Simulation summary

Formula, Space group, System, Functional, Remark, Result
"H-covered GaN(0001), with one In atom in the nearest like top site that isn't bonded to the site", -, "reaction H* + H* → H2(g) (recombinative desorption) at two neighbouring top atoms (Ga-H and Ga-H), H on three top atoms in four, 1.05 nm² cell", r2SCAN+rVV10, this method missed its lab check on barriers; a state may be no true minimum, activation energy of the reverse reaction starting from the adsorbed products 0.35 eV
Sm-type lithium metal, -, -, RPBE + Boltzmann transport with electron-phonon scattering, -, "electron-phonon resistivity at 295 K along [100] 9.65 μΩ·cm; electron-phonon resistivity at 295 K along [001] 9.14 μΩ·cm; resistivity due to phonon scattering at T = 295 K (1/σ_avg, with σ averaged over directions) 9.47 μΩ·cm; electron mean free path λ at 295 K, from the ρλ product and the phonon-limited resistivity 10.4 nm"
HCl-mediated Ge–O cleavage of Ge(OH)2F-OSiH3 in water (cluster model for the oxide of SiGe), -, "3 further explicit waters, etchant at 1 mol/L, its parts already together, associative path", r2SCAN-D4/SMD//B3LYP-D4, this method missed its lab check; the change with temperature is unreliable, base-10 logarithm of the per-bond Eyring rate in s⁻¹ at 80 °C and a pre-associated etchant concentration of 1 mol L⁻¹ 7.0
a shorted capacitor of tetragonal (P4mm) PbTiO3 (001) between Al(001) electrodes, -, "17 cation planes thick, ending in TiO2, fcc Al strained to fit the film, abrupt single-domain model", PBEsol on r2SCAN+rVV10 geometries, "the same calculation in HSE06 missed its lab check; sensitive to the k-mesh; carriers spilled into the film in r2SCAN+rVV10, so barriers and fields reflect a pinned band edge, not the interface", φBn at the interface where P points from the electrode into the film -0.09 eV; electron barrier Φe at the interface with positive bound polarization charge -0.27 eV; p-type SBH (polarization away from the interface) 1.72 eV; hole Schottky barrier height with polarization pointing toward the interface 1.90 eV
CCN/Rh(111), -, -, rev-vdW-DF2, this method missed its lab check, "formation energy relative to CH4(g), NH3(g) and H2(g) 3.70 eV"
gas-phase dissociative ionization e⁻ + GeH2(iBu) → GeH(iBu) + H⁺ + 2 e⁻, -, -, r2SCAN-D4//ωB97X-D3(BJ), not checked against measurements, thermodynamic threshold (T = 0 K) 16.14 eV
gaseous RuCl3(NH2), -, name: amidotrichlororuthenium, ωB97M-V without VV10//ωB97X-D3(BJ), -, μ 4.40 D
"amorphous Al2O3 sandwiched between TaN(001) electrodes, with extra oxygen at an areal density of 4.8 atoms/nm²", -, interface 1, LAK, one small model of the interface; the same calculation in HSE06 failed its lab check, oxide conduction band minimum relative to the Fermi level 1.20 eV
the aqueous cleavage of the W-O bond of WO2(OH)-OWO2OH (a cluster model of WO3) by H3PO4, -, "3 further explicit waters, etchant at 1 mol/L, a path on which the metal first binds the new group", LC-ωPBE-D3(BJ)/SMD//B3LYP-D4, "this method missed its lab check; no saddle was found, so a constrained structure stands in for it; in ωB97M-V/SMD it lies below a neighboring minimum, so is no barrier from that side; includes the metal's uptake of water; the metal may hold too few waters; forms with a further bridge, which can be much lower, were left out", "G_rel of the 3rd TS (W-O bond-breaking step, T = 25 °C, zero at isolated reactants) -2.9 kJ/mol"
amorphous In-Zn oxide (In:Zn = 2:1), -, "O atom (bonded to 3 In and 1 Zn at 1.94 to 2.14 Å), defect-free, quenched sample 2", LAK on r2SCAN geometries, such values missed their lab check; a learned potential made the glass, ¹⁷O quadrupole coupling constant (C_Q) -1.11 MHz
C dangling bond back-bonded to three Si atoms near the interface of SiO2 on the polar (0001) and (000-1) faces of 4H-SiC, -, "0.8 Å into the 4H-SiC from interface 2, the C face, (000-1), of 4H-SiC against SiO2, total charge -1, reaction: C-H + H in a bond of the channel → bare C + H2", r2SCAN, one path at one site in one model; the bonds that change differ from those named; an end point may not be fully relaxed; the path dips below its end; the reactants have a lower arrangement; the same calculation in HSE06 missed its lab check, reaction energy (negative = exothermic) -2.32 eV
gas-phase dissociative ionization e⁻ + NEt3 → CH3CHN(CH2CH3)2 + H⁺ + 2 e⁻, -, parent molecule: triethylamine, r2SCAN-D4//ωB97X-D3(BJ), -, thermodynamic threshold (T = 0 K) 17.18 eV
non-crystalline Al2O3 with 7.2 surface OH groups per square nanometer, -, "reaction [C6H5N]H* + Hf(NMe2)4 → [C6H5N]Hf(NMe2)3* + HNMe2 (Hf(NMe2)4 = tetrakis(dimethylamido)hafnium) at a full inhibitor layer of aniline (bound by aniline + OH* → C6H6N* + H2O; 4.5 per nm²), 1.11 nm² cell, gas at 10 Pa", transition-state theory on r2SCAN+rVV10, "not checked against measurements; from a constrained structure, not a true saddle; one patch of a glass that a learned potential made; the slab has a lower form; with estimated vibrations", "Arrhenius Ea of the reaction from the adsorbed state at 250 °C 5.00 eV; log10 of the prefactor of the reaction from the adsorbed state in s⁻¹ at 250 °C 9.9; log k (base 10, k in s⁻¹) for the surface reaction from the adsorbed state at 250 °C -38.3; decadic logarithm of the reaction probability per incident molecule at 250 °C -51.5"
CH3N(CH3)CH2CHN(CH3)CH3(a) → CH3N(CH3)CH2CHN(CH2)CH3(a) + H(a) on the Si-terminated (111) face of NiSi2, -, -, harmonic transition-state theory on r2SCAN+rVV10//rev-vdW-DF2, the same calculation in rev-vdW-DF2 missed its lab check on barriers, "base-10 logarithm of the forward reaction rate constant in s⁻¹ at 200 °C 2.6; base-10 logarithm of the forward reaction rate constant in s⁻¹ at 300 °C 4.4; base-10 logarithm of the forward reaction rate constant in s⁻¹ at 400 °C 5.7; log10 kb (s⁻¹ per site, unit coverages) at 300 °C 4.5"
t-HfO2:Y (P42/nmc) with 6.25% Y on the cation sublattice and 1.56% charge-compensating V_O on the O sublattice, -, "clamped to the polar phase's (111) plane at 0% biaxial strain, in its own lowest orientation, one quasi-random Hf30Y2O63 cell", LDA, not checked against measurements, "shortest cell edge in the pseudocubic setting 5.026 Å; pseudocubic lattice parameter bpc, with apc ≤ bpc ≤ cpc 5.036 Å; largest pseudocubic lattice parameter 5.096 Å"
aqueous equilibrium [Co(SO4)(H2O)5] + SO4²⁻ ⇌ [Co(SO4)2(H2O)4]²⁻ + H2O, -, "ligand, in any protonation state: sulfate", LC-ωPBE-D3(BJ)/SMD//B3LYP-D4 with no outer waters, the same calculation in ωB97M-V/SMD missed its lab check; the method's mean absolute error on like measurements is 8.8 log units, log stability constant (log₁₀ K) at 25 °C 6.9
anatase titanium dioxide, "I41/amd, No. 141", "antimony dopant on a titanium site (Sb_Ti), charge +1, atom: O with 1 Sb at 1.98 Å and 2 Ti at 2.01 Å, 2.0 Å from the defect", PBEsol ΔSCF on r2SCAN geometries, such values missed their lab check, change in oxygen 1s binding energy from its perfect-crystal value 0.43 eV
α-quartz SiO2(0001) with 9.7 F per nm², -, "etch step (*O)2SiF2 + ClF3(g) → (*O)SiF3 + *OClF2 (ClF3 breaking the Si-O back bond), 1.44 nm² cell", transition-state theory on RPBE//r2SCAN+rVV10, r2SCAN+rVV10 missed its lab check on barriers; a lower path may exist, "lg(r/s⁻¹) per free surface site at 25 °C, starting from the gas at a pressure of 1 Torr -40.9; lg(r/s⁻¹) per free surface site at 250 °C, starting from the gas at a pressure of 1 Torr -23.4; lg(r/s⁻¹) per free surface site at 600 °C, starting from the gas at a pressure of 1 Torr -14.0"
reaction RuO(EtCp)* → Ru(EtCp)* + O* on Ru(10-11), -, -, RPBE//rev-vdW-DF2, -, activation energy from the adsorbed reactant 0.13 eV
two-atom system of uncharged B and Mg in free space, -, "lowest electronic state found, relative to the separate atoms", scalar-relativistic PBE0, not checked against measurements, V(r = 0.7 Å) 69.76 eV; V(r = 0.8 Å) 45.73 eV; V(r = 0.9 Å) 31.69 eV; V(r = 1 Å) 22.80 eV; V(r = 1.1 Å) 16.63 eV; V(r = 1.2 Å) 12.01 eV
interstitial nitrogen just below the silicon-terminated (10-12) surface of TaSi2, -, "1.0 N atoms/nm², most stable site up to 2.15 Å deep", rev-vdW-DF2, -, "ν_min(N) (lowest of 3 modes, fixed host) 373 1/cm; N vib. freq. (fixed host, 2nd highest of 3 modes) 413 1/cm; N vib. freq. (fixed host, max. of 3 modes) 737 1/cm"
a free-standing (-111) film of 5 cation layers cut from monoclinic (P21/c) HfO2, -, bare, r2SCAN+rVV10, this method missed its lab check, "relative change in interlayer spacing from the bulk value for cation layers 1 and 2 (layer 1 at the surface, mean of the two faces) 0.5 %; relative change in interlayer spacing from the bulk value for cation layers 2 and 3 (layer 1 at the surface, mean of the two faces) 0.2 %"
diamond cubic silicon, -, "aluminum–vacancy pair (Vac_Si–Al_Si), net spin 2 μB at charge -1 and 1 μB at charge -2", r2SCAN, the spin is unsure; it has rearranged away from the named sites, mass-weighted atomic displacement between the relaxed -1 and -2 charge states 0.63 amu^½ Å; largest shift in atomic position between the relaxed -1 and -2 charge states 0.04 Å
fcc Ir(111) / D022 Al3Ti(112) junction, -, "listed from the bottom up, matched at 13:3 surface cells, strained by up to 2.3%, each crystal's close-packed rows turned from the last one's by 21°", PBEsol, the same calculation in r2SCAN missed its lab check; an idealized interface, Wad of the Ir/Al3Ti interface with Ir below 4.52 J m-2